Computed values

Calculations on Cd4ZnS4Te (Imm2) with Stillinger-Weber (force field) (remark: without LO-TO splitting) yield a highest phonon wavenumber at q = 0 (without LO–TO splitting) of 428 1/cm.

With GAM, we obtain for HfTiMoPd (P4mm) (remark: without LO-TO splitting) a highest phonon wavenumber at q = 0 (without LO–TO splitting) of 279 1/cm.

Calculations on CuSc4MnSe8 (R3m) with PET-OMat-S (machine-learned potential) (remark: without LO-TO splitting) yield a highest phonon wavenumber at q = 0 (without LO–TO splitting) of 280 1/cm.

Calculations on Co4RhNi (P-6m2) with DFT (LDA) (remark: without LO-TO splitting) yield a highest phonon wavenumber at q = 0 (without LO–TO splitting) of 324 1/cm.

Calculations on V7Rh6 (R-3m) with SevenNet-0 (machine-learned potential) (remark: without LO-TO splitting) yield a highest phonon wavenumber at q = 0 (without LO–TO splitting) of 371 1/cm.

With DFT-HSE06, we obtain for Ni2B3 (P63/mmc) (remark: without LO-TO splitting) a highest phonon wavenumber at q = 0 (without LO–TO splitting) of 651 1/cm.

With DFT-PBEsol, we obtain for HgCdZnSe3 (Imm2) (remark: without LO-TO splitting) a highest phonon wavenumber at q = 0 (without LO–TO splitting) of 202 1/cm.

With DFT-HSE06, we obtain for Sc3Ir2Cd3 (P-62m) (remark: without LO-TO splitting) a highest phonon wavenumber at q = 0 (without LO–TO splitting) of 275 1/cm.

Calculations on Sb3As5O14 (P-1) with SevenNet-l3i5+D3(BJ) (machine-learned potential) (remark: without LO-TO splitting) yield a highest phonon wavenumber at q = 0 (without LO–TO splitting) of 741 1/cm.

Calculations on PbSi8C (R3m) with GFN1-xTB (tight binding) (remark: without LO-TO splitting) yield a highest phonon wavenumber at q = 0 (without LO–TO splitting) of 658 1/cm.

With DFT-PBEsol, we obtain for V5W3Pd4 (Imm2) (remark: without LO-TO splitting) a highest phonon wavenumber at q = 0 (without LO–TO splitting) of 300 1/cm.

Calculations on Pd8InSn2 (C2/m) with DFT-PBEsol (remark: without LO-TO splitting) yield a highest phonon wavenumber at q = 0 (without LO–TO splitting) of 213 1/cm.

Calculations on GePBr (P63mc) with rev-vdW-DF2 (remark: without LO-TO splitting) yield a highest phonon wavenumber at q = 0 (without LO–TO splitting) of 337 1/cm.

Calculations on Ba2IrAu (R3m) with SevenNet-l3i5 (machine-learned potential) (remark: without LO-TO splitting) yield a highest phonon wavenumber at q = 0 (without LO–TO splitting) of 155 1/cm.

With SevenNet-l3i5 (machine-learned potential), we obtain for CrIr4 (I4/m) (remark: without LO-TO splitting) a highest phonon wavenumber at q = 0 (without LO–TO splitting) of 237 1/cm.

Calculations on Rb2HfClBr5 (I4mm) with PET-MAD-S 1.6 (machine-learned potential) (remark: without LO-TO splitting) yield a highest phonon wavenumber at q = 0 (without LO–TO splitting) of 295 1/cm.

Calculations on PtAgCuAl (Pmmm) with DFT-PBEsol (remark: without LO-TO splitting) yield a highest phonon wavenumber at q = 0 (without LO–TO splitting) of 256 1/cm.

Calculations on Zr2PbB (R-3m) with MACE-MPA-0 (machine-learned potential) (remark: without LO-TO splitting) yield a highest phonon wavenumber at q = 0 (without LO–TO splitting) of 427 1/cm.

Calculations on MgMoF6 (P-31c) with CHGNet 0.3.0 (machine-learned potential) (remark: without LO-TO splitting) yield a highest phonon wavenumber at q = 0 (without LO–TO splitting) of 579 1/cm.

With WC, we obtain for BaMgAu (P4/nmm) (remark: doubtful: it relaxed to a cell whose proportions differ from the given one's by over 8%; without LO-TO splitting) a highest phonon wavenumber at q = 0 (without LO–TO splitting) of 247 1/cm.

With MACE-MPA-0 (machine-learned potential), we obtain for WIr3Co2 (C2/m) (remark: without LO-TO splitting) a highest phonon wavenumber at q = 0 (without LO–TO splitting) of 182 1/cm.

With MACE-MPA-0 (machine-learned potential), we obtain for KAg2PO4 (I-42m) (remark: without LO-TO splitting) a highest phonon wavenumber at q = 0 (without LO–TO splitting) of 913 1/cm.

With Stillinger-Weber (force field), we obtain for Cd3Zn5Se4Te4 (R3m) (remark: without LO-TO splitting) a highest phonon wavenumber at q = 0 (without LO–TO splitting) of 310 1/cm.

Calculations on Be2Si2SbAs3 (C2) with SevenNet-l3i5 (machine-learned potential) (remark: without LO-TO splitting) yield a highest phonon wavenumber at q = 0 (without LO–TO splitting) of 504 1/cm.